Calculations on Cl randomly substituted for Al in cubic scandium trialuminide in #221 (12.0 defects per 100 lattice sites, i.e. 16% of the Al sublattice) with GGA-PBEsol (remark: many defects may have changed form on relaxing) yield a shortest Cl–Cl distance of 2.88 angstrom, a minimum interatomic distance r_min for Cl-Sc pairs of 2.46 angstrom, a minimum interatomic distance r_min for Cl-Al pairs of 2.24 angstrom, a shortest Sc–Sc distance of 3.58 angstrom, a minimum interatomic distance r_min for Sc-Al pairs of 2.75 angstrom and a shortest Al–Al distance of 2.61 angstrom.